DFT results

Calculations on the calcium gadolinium platinum silicide CaGd₃Pt₂Si₆ (P6/mmm, #191) with PBE+U yield a formation energy per atom of 0.05 eV atom⁻¹. Calculations on alpha-quartz silica ((0001) in-plane biaxial strain of +2.4%) with PBE yield an effective mass of electrons of 2.41 m_e. As measured, SiO2 (amorphous) has an electron mass of 0.5 m_e (film, tunnelling effective mass, thermally grown thin oxide, Fowler-Nordheim tunnelling). Calculations on the tantalum vanadium silicide Ta₂VSi₆ (C222, #21) with PBE yield a formation energy per atom of -0.46 eV atom⁻¹. Calculations on L10 NiCu (-2.4% biaxial strain parallel to (001), zero out-of-plane strain) with r2SCAN yield an average electron speed at the Fermi level of 3.506 10⁵ m/s, a total energy per atom referenced to zero strain of 17.31 meV per atom and an average in-plane normal stress (+ tensile, − compressive) of -11.53 GPa. With SevenNet-l3i5 (machine-learned potential), we obtain for Ba₃CdP₂O (P4/mmm, #123) a formation energy per atom of -1.24 eV atom⁻¹. Calculations on the lithium silver chromium fluoride Li₂AgCrF₆ (P2₁/c, #14) with PBE+U yield a volume of 12.3 Å3/atom. Calculations on the titanium niobium molybdenum nitride TiNb₂MoN₄ (P3m1, #156) (+1% biaxial strain parallel to (112̄0), zero out-of-plane strain) with r2SCAN yield an average distance from each atom to its closest neighbor of 2.190 Å, a shortest Ti–neighbor distance in the first coordination shell of 2.167 Å and a distance from Ti to its farthest first-shell neighbor of 2.195 Å. With r2SCAN, we obtain for the palladium nickel germanide PdNiGe₂ (Pmn2₁, #31) an electronic density of states near the Fermi level (within about 0.2 eV) of 0.245 states/eV per atom. With PBE, we obtain for Fe₂NiSn intermetallic (Ama2, #40) a crystal density of 8.738 g/cc, an average distance from each atom to its closest neighbor of 2.492 Å, a lattice parameter a of 4.270 Å, a lattice parameter b of 9.295 Å, a unit-cell parameter c of 5.537 Å and a ⟨d⟩ from the Fe site to its 12 NNs of 2.681 Å. Calculations on SnGeSi (Imm2, #44) (+1.6% biaxial strain parallel to (100), zero out-of-plane strain) with r2SCAN yield an electronic density of states near the Fermi level (within about 0.2 eV) of 0.057 states/eV per atom, a total energy per atom referenced to zero strain of 6.092 meV per atom and an average in-plane normal stress (+ tensile, − compressive) of 2.406 GPa. With LDA, we obtain for romarchite (tin monoxide) (+1.5% biaxial strain parallel to (001), zero out-of-plane strain) a min. optical phonon freq. at Γ (imag. as negative) of 109.9 cm^-1. With LDA, we obtain for Al4C2Sn (R3m) (at 8 GPa) an electronic density of states near the Fermi level (within about 0.2 eV) of 0.231 states/eV per atom. With PET-MAD-S 1.6 (machine-learned potential), we obtain for the indium gallium aluminum nitride In₂GaAl₂N₅ (Cm, #8) a formation energy per atom of -0.79 eV atom⁻¹. Calculations on CdSnP2 (R3m) (-1.5% uniaxial strain along [0001]) with PBEsol yield an average transverse strain of 0.354 %. Calculations on lithium indium oxide (R3̄m, #166) (-1.5% [0001] uniaxial strain) with PBE yield a calculated direct gap Eg,dir of 2.636 eV. Calculations on Zn₂Sn₂P₃As (C2, #5) with PET-MAD-S 1.6 (machine-learned potential) yield a min. optical phonon freq. at Γ (imag. as negative) of 81.82 cm^-1.